Computed values

gas-phase ion-pair formation e⁻ + NbF5(OMe2) → NbF4(OMe2)⁺ + F⁻ + e⁻
functional: B2GP-PLYP-D3(BJ)//ωB97X-D3(BJ)
remark: not checked against measurements
0 K thermochemical limit for the reaction: 9.01 eV